First-principles data

MgHfPd$_{2}$ [Fm$\bar{3}$m] | DFT-HSE06 | density of states within about 0.2 eV of the Fermi energy: 0.421 states/eV per atom | ⟨v$_{F}$⟩: 7.895 10⁵ m/s
IrSn2 [I4/mcm] | DFT-r2SCAN | D$_{calc}$: 11.97 g cm⁻³ | ⟨d$_{NN}$⟩: 2.815 Å | a: 6.447 Å | c lattice constant: 5.734 Å | shortest Ir nearest-neighbor distance: 2.815 Å
Sn$_{2}$Zn$_{2}$SSe$_{3}$ [R3m] | r2SCAN+rVV10 | ΔH$_{f}$: -0.52 eV atom⁻¹
hexagonal VWPt6 [P-6m2] | DFT-r2SCAN | density of states within about 0.2 eV of the Fermi energy: 0.566 states/eV per atom
Rb$_{2}$MgSiS$_{4}$ [I$\bar{4}$2m] | DFT-PBEsol | V/N: 24.7 Å³/atom
Cu2CdPbS2Se2 [C2], +2.4% shear strain between [010] and [100] | DFT-r2SCAN | softest optical mode frequency at q = 0 (negative if unstable): 54.12 cm^-1
Ta$_{2}$Ru$_{3}$VN$_{6}$ [P$\bar{6}$m2], in the unit cell of Ta$_{2}$Nb$_{3}$VN$_{6}$ | HISS | calculated electronic band gap: 0.00 eV
Al7P2As3Bi2 [R3m] | DFT-r2SCAN (remark: without LO-TO splitting) | highest optical phonon frequency at Γ: 439 cm^-1